Calculated properties

baddeleyite (zirconium dioxide), La(Zr)–Nb(Zr) center, charge +1, spin 1/2, about C1 symmetry, nucleus: Zr with 7 O at 2.03 to 2.32 Å, 2.23 Å from the atom with the most spin | HSE06 hybrid DFT (remark: a lower, rearranged state exists; the isotropic part is numerically unsure by about 3 MHz; the isotropic part lacks core polarization) | isotropic ⁹¹Zr HFCC: -4.77 MHz